{"formula": "a single Co adatom on Cu(111) with Mn in a quarter of its top layer", "xc": "r2SCAN+rVV10", "remark": "not checked against measurements; the added element's arrangement is assumed", "lowest hopping diffusion barrier [eV]": 0.380, "adatom–surface atom exchange barrier, E_ex [eV]": 0.954}
{"formula": "amorphous indium gallium oxide with an atomic In:Ga ratio of 3:1", "case": "O atom (bonded to 3 In and 1 Ga; 2.91 Å from the defect) at an O vacancy holding one H (charge +1; as H on metal; the missing O was bonded to 2 In and 2 Ga; nearest metals Ga at 1.9 Å, In at 2.3 Å, Ga at 2.4 Å, In at 2.5 Å and Ga at 3.4 Å)", "xc": "r2SCAN meta-GGA", "remark": "such values missed their lab check; a learned potential made the glass; the structure isn't a minimum in HSE06; includes a lasting rearrangement of the glass; the sign means little, as η is near 1", "oxygen-17 quadrupolar coupling C_Q [MHz]": -2.90, "quadrupolar asymmetry parameter η_Q": 0.93}
{"formula": "a-HfO2-coated WSe2 monolayer", "case": "Hf atom (bonded to 4 O at 1.94 to 2.16 Å, 1 H at 2.17 Å and 1 Se at 3.26 Å; bonded to the added H; 1.5 Å into the amorphous HfO2 from the interface) at an O vacancy with added H (charge +1; 1.9 Å into the amorphous HfO2 from the interface) in a stack", "xc": "PBEsol ΔSCF on HSE06+D3(BJ) geometries", "remark": "atoms' shifts narrowly missed their lab check; one small model of the interface; the frozen core made Hf's shifts 21% too large in test molecules", "change in the same atom's Hf 4f binding energy on introducing the defect [eV]": 0.27, "initial-state component of the Hf 4f CLS vs. the same atom in the defect-free cell [eV]": 0.46, "final-state relaxation contribution to the Hf 4f BE shift vs. the same atom with no defect [eV]": -0.19}
{"formula": "amorphous In-Ga-Zn-O (In:Ga:Zn = 2:1:3)", "case": "Zn atom (bonded to 4 O; 3.98 Å from the defect) at an O vacancy holding two H (charge +2; as one H on metal and a hydroxyl; the missing O was bonded to 3 In and 1 Zn; nearest metals In at 2.1 Å, In at 2.1 Å, Zn at 2.5 Å, In at 2.6 Å and Zn at 3.2 Å)", "xc": "r2SCAN meta-GGA", "remark": "not checked against measurements; a learned potential made the glass; without the cell's charged background, about 0.2 eV higher per unit of positive charge; with the core hole its sign may differ", "initial-state ΔBE(Zn 1s) vs. the Zn mean in the defect-free film [eV]": 0.17, "Zn 1s binding energy shift without final-state effects, relative to the same atom in the absence of the defect [eV]": 0.02}